formula & system & theory & remark & result \\
\hline
single-silanol-terminated (101) surface of α-cristobalite SiO₂ with a hydroxyl density of 4.9 nm⁻² & etch step (*O)3SiF + HCl(g) + H2O(g) → (*O)2SiClF + *OH + H2O(g) (HCl breaking the Si-O back bond, with H2O as the proton's relay), periodic slab with a lateral area of 1.63 nm² & HSE06-D3(BJ)//r2SCAN+rVV10 with a ωB97M-V cluster correction & r2SCAN+rVV10 missed its lab check on barriers; a better way to the gas may need less; a higher saddle may lie on the way; a proton is already shared or passed in the adsorbed state & max(E_later − E_earlier) over all pairs of states on the reaction pathway, desorption included 2.12 eV \\
S diffusion toward the bulk at the Ta(110) surface & 1.6 S atoms/nm², from the lowest-energy site within 2.15 Å below the surface to the lowest-energy site at a depth of 2.15–4.3 Å & BEEF-vdW on rescaled rev-vdW-DF2 geometries & not checked against measurements; a host atom moved far off its site; the saddle leads to a state with a displaced host atom & overall ΔE‡ (no ZPE correction) 1.89 eV \\
hydroxylated β-Ga2O3(010), with 5.8 terminal OH and 5.8 bridging OH per nm² & etch step *Ga + *OH + HCl(g) + H2O(g) → *Ga-Cl + H2O(g) + H2O(g) (HCl turning OH into H2O, with H2O as the proton's relay), 1.37 nm² cell & HSE06-D3(BJ)//r2SCAN+rVV10 & not checked against measurements; a better way to the gas may need less; no saddle was found; the barrier from the intact adsorbed state is unknown & max(E_later − E_earlier) over all pairs of states on the reaction pathway, desorption included 1.88 eV \\
inward diffusion of F at the Si-terminated NiSi2(111) surface & the most weakly bound atom of an adsorbed layer of 5.9 F atoms/nm² (3 per cell), with the others left on the surface, from its most stable site on the surface to that up to 2.58 Å deep & RPBE on rescaled rev-vdW-DF2 geometries & not checked against measurements; a whole plane shifted sideways, so it may depend on the slab's size; the saddle leads to a state with another adatom moved & overall ΔE‡ (no ZPE correction) 4.20 eV \\